## tetragonal yttrium oxychloride
an optimally tuned hybrid (PBE-based, with a spin-orbit correction) results
calculated E_g,dir − E_g,fund (OT hybrid functional): 0.00 eV

## bismuth arsenate (BiAsO₄) (I4₁/amd)
an optimally tuned hybrid (PBE-based, with a spin-orbit correction) results
calculated E_g,dir − E_g,fund (OT hybrid functional): 0.06 eV